DFT results

Compound, Space group, Case, Method, Remark, Formation energy [eV]
Ti2Rh9Zn, "P4/mmm, tetragonal", "neutral Rh_{Ti} defect, supercell size: 48 atoms, reference: pure elements", DFT-r2SCAN, -, 2.6
Ta2W4CN5, "P3m1, trigonal", "neutral V_{C} defect, supercell size: 48 atoms, reference: pure elements", DFT-r2SCAN, -, 1.6
MgAu8Ga2, P-1, "neutral Ga interstitial, 33-atom cell, from the pure elements", DFT-PBEsol, -, 0.9
Ba3CaTe4, P2/c, "neutral Ar interstitial, 32-atom cell, from the pure elements", r²SCAN+D4, doubtful: it includes the strain energy of another functional's geometry, 2.0
Pb2Se5, "P1, triclinic", "neutral V_{Se} defect (site 4 of 5), Pb-rich environment, 35 atoms per supercell", BEEF-vdW, doubtful: it includes the strain energy of another functional's geometry, 0.0
MoVS3Se, "Pmm2, orthorhombic", "neutral Se_{S} defect (site 3 of 3), supercell size: 24 atoms, reference: pure elements", rVV10, -, 0.6
Ga4NP2As, "Pm, monoclinic", "neutral As_{P} defect (site 2 of 2), supercell size: 32 atoms, reference: pure elements", DFT-HSE06, -, 0.2
Ba2CuZn3Sn4, P-4m2, "neutral Zn vacancy (5-fold site), 30-atom cell, from the pure elements", DFT-PBEsol, doubtful, 0.7
SrNi2Si, "Pmmn, orthorhombic", "neutral Si_{Ni} defect, supercell size: 32 atoms, reference: pure elements", DFT-HSE06, doubtful: it includes the strain energy of another functional's geometry, 0.3
Ni2AgAl3, "P4/mmm, tetragonal", "neutral V_{Al} defect (8-fold site), supercell size: 24 atoms, reference: pure elements", DFT (LDA), doubtful: it includes the strain energy of another functional's geometry, 2.9
Zr2V3Al, R-3m, "neutral V-on-Al antisite, 24-atom cell, from the pure elements", PBEsol+SOC, -, 0.6
W2TiMoS8, "P3m1, trigonal", "neutral V_{S} defect (site 6 of 8), supercell size: 48 atoms, reference: pure elements", rVV10, -, 3.4